Calculated properties

According to HSE06, a neutral Sn_{S} center in Pb3SnSSe3 (#38) (supercell of 32 atoms) has a calculated gap between filled and empty levels of 0.000 eV.
At the PBEsol+D3(BJ) level, CdHgZnTe3 (#156) shows a calculated gap between filled and empty levels of 0.000 eV.